r2SCAN+rVV10 run on a free-standing (001) film of 6 cation layers cut from polar orthorhombic (Pca21) HfO2, polar axis c, 1×2 cell, with 2 × (OH⁻ added on the positive face and H⁺ added on the negative face), doped with 1 N for O and 1 F for O per 52 Å² cell, dopants in the outermost cation layer at the polarization's positive face (remark: not checked against measurements; includes a lasting rearrangement of the host) finished: shortest interatomic distance between F and N = 5.29 Å, average change in bond vectors far from the dopants = 0.02 Å